Simulation summary

B1 Mg1 Na1 O3 [#15], uniaxial strain ∥ [100]: +0.5% by HSE06@PBE => calculated band-gap energy 5.3 eV
Ag1 Ge1 Mg2 [#216] by PET-OMat-S (machine-learned potential) => lowest Γ-point phonon frequency excluding acoustic modes (imaginary reported as negative) 65.96 cm-1
Al2 Bi1 La1 O6 [#225] by RPBE => conduction-band effective mass 0.26 m₀
ScAl2B5As8 [Cm] by DFT-PBEsol => atomic volume 17 Å^3/atom
Cd2 Mg1 O4 Zn1 [#156], +1.2% biaxial strain parallel to (10-10) by PBE+rVV10L (remark: doubtful: the gap is so narrow that the bands may be crossed or inverted) => calculated band-gap energy 0.1 eV
Mg1 S5 Zn4 [#160] by PET-OMat-S (machine-learned potential) => formation energy from the elements -0.9 eV atom⁻¹
Al1 As1 Ga2 P2 [#156] by MACE-MPA-0 (machine-learned potential) => atomic volume 22 Å^3/atom
In2Ga3P5 [C2], on the lattice of In2Ga3As5 by DFT-PBE => average distance from each atom to its closest neighbor 2.525 Å, mean P-site bond distance (CN = 4) 2.566 Å
rutile GeO2 [P42/mnm], +1% biaxial strain in the (001) plane by DFT-PBE => strain energy 1.758 meV atom⁻¹, average in-plane normal stress (+ tensile, − compressive) 3.084 GPa
W2MoReSe8 [P3m1] by LAK => average DOS within approximately ±0.4 eV of the Fermi level 0.151 states/eV per atom, electron spin polarization in an energy window around E_F 77.62 %, largest atomic spin magnetic moment 1.057 μ_B
C1 Ge1 O4 [#3], lattice parameters set to SiCO4 values by DFT-PBEsol => average distance from each atom to its closest neighbor 1.473 Å, mean Ge-site bond distance (CN = 4) 1.741 Å
Sb4 Se3 Te3, two-dimensional (2D) nanosheet, +1.5% in-plane biaxial strain by rSCAN => VBM depth below vacuum 5.4 eV
Ga2 In2 Se1 Te3 [#42], at p = 1.5 GPa by LAK => calculated band-gap energy 0.5 eV
Mo1 Se1 Te1 [#160], +4.5% shear deformation between [1-100] and [11-20] by PET-OMat-S+D3(BJ) (machine-learned potential) => lowest Γ-point phonon frequency excluding acoustic modes (imaginary reported as negative) 136.2 cm-1
Ga2 In1 N3 [#119] by DFT-PBEsol => calculated smallest valence-to-conduction band gap at the same k-point 0.659 eV
Mo1 Te4 W1 [#187] by optB86b-vdW => conduction-band effective mass 0.48 m₀
S3 Sn2 Te1, two-dimensional (2D) nanosheet, lattice parameters set to W2S3Te values by DFT-HSE06 (remark: doubtful: the cells may differ in a second way, such as a distortion that only some of them made, so their differences needn't come from the stated change) => calculated band-gap energy 0.0 eV
Ni1 O3 Sc1 [#146] by PET-OMat-S (machine-learned potential) => atomic volume 11 Å^3/atom
osbornite (TiN), uniaxial strain ∥ [001]: -3% by DFT-r2SCAN (remark: without LO-TO splitting) => highest Γ-point phonon frequency 614 cm-1
Ge1 S1 [#160] by PW91 (remark: without LO-TO splitting) => highest Γ-point phonon frequency 203 cm-1
Ce1 Co1 Fe1 Ge2 [#119], +2% biaxial strain parallel to (001) by PET-OMat-S (machine-learned potential) => strain energy 8.472 meV atom⁻¹, average in-plane normal stress (+ tensile, − compressive) 3.969 GPa
Ag3 Cu3 Sn2 [#6] by PET-OMAD-S (machine-learned potential) => atomic volume 16 Å^3/atom
Al5 In1 [#10] by LDA (VWN) (remark: doubtful: the k-mesh, or the interpolation on it, may be too coarse) => average DOS within approximately ±0.2 eV of the Fermi level 0.369 states/eV per atom
Al1 Ga1 O6 Sc2 [#146] by RPBE => atomic volume 11 Å^3/atom
Cu3 In1 [#164] by vdW-DF (remark: doubtful) => average DOS within approximately ±0.2 eV of the Fermi level 0.315 states/eV per atom
Ge1 S4 Sb2, two-dimensional (2D) nanosheet by rev-vdW-DF2 (remark: doubtful) => VBM depth below vacuum 5.3 eV
La1 Lu1 O6 Y2 [#6], uniaxial strain ∥ [010]: -3% by DFT-PBEsol => conduction-band effective mass 0.94 m₀
Si2 Sn2 Sr1 [#164], lattice parameters set to SrAl2Si2 values by DFT-PBE => average DOS within approximately ±0.2 eV of the Fermi level 0.426 states/eV per atom
Ge1 Sn1 [#51] by DFT-PBE => average DOS within approximately ±0.4 eV of the Fermi level 0.119 states/eV per atom
Se1 Te1 W1, two-dimensional (2D) nanosheet by DFT-PBE => average distance from each atom to its closest neighbor 2.608 Å, height difference Δz between the highest and lowest atoms 3.666 Å, lattice parameter a 3.435 Å, lattice constant b 5.935 Å, mean W-site bond distance (CN = 6) 2.643 Å
Cd3 S1 Se1 Te1 [#44] by DFT-PBE => atomic volume 31 Å^3/atom
Bi2Sb4Te9 [P-3m1], -3% biaxial strain in the (0001) plane by r²SCAN+D3(BJ) => ε_⊥ (normal to the (0001) plane) 3.341 %